First-principles data

ScInGa2O6 (scandium indium gallium oxide) (No. 146), biaxially strained by +0.75% in the (0001) plane / DFT-PBEsol / energy relative to the unstrained cell 1.194 meV/atom / mean in-plane stress, positive in tension 2.841 GPa
LaYTaNbO8 (P2), +1.5% biaxial strain in the (001) plane, other dimensions held / CHGNet 0.3.0+D3(BJ) (machine-learned potential) / energy relative to the unstrained cell 4.703 meV/atom / mean in-plane stress, positive in tension 3.565 GPa
RhPtCo3Al10 intermetallic (No. 6), biaxially strained by +1.5% in the (001) plane / PET-OMAD-S (machine-learned potential) / energy relative to the unstrained cell 4.982 meV/atom / mean in-plane stress, positive in tension 3.318 GPa
ordered W0.375Mo0.625N (No. 164), under biaxial strain of -3% in the (0001) plane, other dimensions fixed / PET-OMAD-S (machine-learned potential) / energy relative to the unstrained cell 47.87 meV/atom / mean in-plane stress, positive in tension -27.87 GPa
Ni3PSn2Cl (No. 160), -1% axial strain in the [11-20] direction / PET-OMat-S (machine-learned potential) / energy relative to the unstrained cell 0.362 meV/atom / uniaxial stress, positive in tension -0.710 GPa
ordered In0.5Ga0.5Se0.5Te0.5 (No. 187), +2.4% axial strain in the [11-20] direction / PBE+D3 / energy relative to the unstrained cell 2.954 meV/atom / uniaxial stress, positive in tension 1.263 GPa
ordered HgS0.5Se0.5 (No. 8), biaxially strained by -1.2% in the (001) plane / DFT-PBEsol / energy relative to the unstrained cell 1.657 meV/atom / mean in-plane stress, positive in tension -0.732 GPa
cubic TiBaO3 (No. 221), biaxially strained by -1% in the (111) plane / DFT-PBE / energy relative to the unstrained cell 3.245 meV/atom / mean in-plane stress, positive in tension -3.770 GPa
ordered Sc0.8Al0.2N (No. 12), biaxially strained by +1.5% in the (010) plane / DFT-PBE / energy relative to the unstrained cell 6.737 meV/atom / mean in-plane stress, positive in tension 6.610 GPa
SrKCO3F (No. 187), +4.5% [0001] uniaxial strain, lateral dimensions fixed / DFT-PBEsol / energy relative to the unstrained cell 8.242 meV/atom / uniaxial stress, positive in tension 3.720 GPa
SnCdSi2O7 (No. 5), biaxially strained by +1.5% in the (001) plane / MACE-MPA-0 (machine-learned potential) / energy relative to the unstrained cell 3.397 meV/atom / mean in-plane stress, positive in tension 2.925 GPa
ordered Ge0.1Si0.9 (No. 44), strained +4.5% in shear between [100] and [001] / GFN1-xTB (tight binding) / energy relative to the unstrained cell 7.950 meV/atom / shear stress 2.523 GPa